Computed values

## orthorhombic MgAgZn (Imma)
DFT-r2SCAN results
PDOS(E_F) of silver 4d orbitals per eV per atom of Ag: 0.028
PDOS(E_F) of zinc 3d orbitals per eV per atom of Zn: 0.004

## tetragonal CaY2Pt3 (P4/mmm)
DFT-r2SCAN results
PDOS(E_F) of calcium 3d orbitals per eV per atom of Ca: 0.35
PDOS(E_F) of yttrium 4d orbitals per eV per atom of Y: 0.53
PDOS(E_F) of platinum 5d orbitals per eV per atom of Pt: 0.17

## Dy2Fe2Si2C (C2/m)
DFT-r2SCAN results
PDOS(E_F) of dysprosium 5d orbitals per eV per atom of Dy: 0.33
PDOS(E_F) of iron 3d orbitals per eV per atom of Fe: 0.56
PDOS(E_F) of silicon 3p orbitals per eV per atom of Si: 0.14
PDOS(E_F) of carbon 2p orbitals per eV per atom of C: 0.084

## tetragonal ZrPd6Al (P4/mmm)
DFT-r2SCAN results
PDOS(E_F) of zirconium 4d orbitals per eV per atom of Zr: 0.23
PDOS(E_F) of palladium 4d orbitals per eV per atom of Pd: 0.24
PDOS(E_F) of aluminum 3p orbitals per eV per atom of Al: 0.11

## Ca4Au5Sn3 (Cm)
DFT-r2SCAN results
PDOS(E_F) of calcium 3d orbitals per eV per atom of Ca: 0.33
PDOS(E_F) of gold 5d orbitals per eV per atom of Au: 0.054
PDOS(E_F) of tin 5s orbitals per eV per atom of Sn: 0.026
PDOS(E_F) of tin 5p orbitals per eV per atom of Sn: 0.40

## rhombohedral YHfPd2 (R-3m)
DFT-r2SCAN results
PDOS(E_F) of yttrium 4d orbitals per eV per atom of Y: 0.78
PDOS(E_F) of hafnium 5d orbitals per eV per atom of Hf: 1.12
PDOS(E_F) of palladium 4d orbitals per eV per atom of Pd: 0.16

## tetragonal Zn2Ga6Sn (P4/mmm)
DFT-r2SCAN results
PDOS(E_F) of zinc 3d orbitals per eV per atom of Zn: 0.010
PDOS(E_F) of gallium 4s orbitals per eV per atom of Ga: 0.10
PDOS(E_F) of gallium 4p orbitals per eV per atom of Ga: 0.23
PDOS(E_F) of tin 5s orbitals per eV per atom of Sn: 0.045
PDOS(E_F) of tin 5p orbitals per eV per atom of Sn: 0.52

## CaHfIr2Al (I-4m2)
DFT-r2SCAN results
PDOS(E_F) of calcium 3d orbitals per eV per atom of Ca: 0.22
PDOS(E_F) of hafnium 5d orbitals per eV per atom of Hf: 0.57
PDOS(E_F) of iridium 5d orbitals per eV per atom of Ir: 0.30
PDOS(E_F) of aluminum 3p orbitals per eV per atom of Al: 0.26

## hexagonal Zr3IrGa5 (P-62m)
DFT-r2SCAN results
PDOS(E_F) of zirconium 4d orbitals per eV per atom of Zr: 0.69
PDOS(E_F) of iridium 5d orbitals per eV per atom of Ir: 0.22
PDOS(E_F) of gallium 4s orbitals per eV per atom of Ga: 0.009
PDOS(E_F) of gallium 4p orbitals per eV per atom of Ga: 0.099

## orthorhombic CaNiIn2 (Cmcm)
DFT-r2SCAN results
PDOS(E_F) of calcium 3d orbitals per eV per atom of Ca: 0.31
PDOS(E_F) of nickel 3d orbitals per eV per atom of Ni: 0.45
PDOS(E_F) of indium 5s orbitals per eV per atom of In: 0.051
PDOS(E_F) of indium 5p orbitals per eV per atom of In: 0.41

## tetragonal La2Ru (P4_2/mnm)
DFT-r2SCAN results
PDOS(E_F) of lanthanum 5d orbitals per eV per atom of La: 0.34
PDOS(E_F) of lanthanum 4f orbitals per eV per atom of La: 0.033
PDOS(E_F) of ruthenium 4d orbitals per eV per atom of Ru: 0.15

## trigonal TiMnPt2Ga2 (P-3m1)
DFT-r2SCAN results
PDOS(E_F) of titanium 3d orbitals per eV per atom of Ti: 0.86
PDOS(E_F) of manganese 3d orbitals per eV per atom of Mn: 0.30
PDOS(E_F) of platinum 5d orbitals per eV per atom of Pt: 0.21
PDOS(E_F) of gallium 4s orbitals per eV per atom of Ga: 0.037
PDOS(E_F) of gallium 4p orbitals per eV per atom of Ga: 0.26